Q: What does r²SCAN+D3(BJ)-ATM give for AlBNP [#156]?
A: The shear modulus (Hill average) is 127.0 GPa, the Young's modulus (Hill average) is 308.2 GPa, the elastic constant C11 is 395.5 GPa, the elastic constant C12 is 85.33 GPa and the elastic constant C13 is 59.38 GPa.